Calculated properties

| crystal | symmetry | theory | remark | formation energy from the elements [eV per atom] |
|---|---|---|---|---|
| Ca2CdAl7 | P4mm | r2SCAN+SOC | - | -0.24 |
| AgSn2 | Pnnm | AM05 | - | 0.07 |
| ScAsS₂ | P1, No. 1 | PET-MAD-S 1.6+D3(BJ) (machine-learned potential) | - | -1.44 |
| AlPS2TeSe | P1 | SCAN | doubtful: it includes the strain energy of another functional's geometry | -0.47 |